First-principles data

formula & space group & method & remark & electron effective mass [m_e] \\
\hline
WMoS3Te & P21/m & r2SCAN & doubtful & 0.58 \\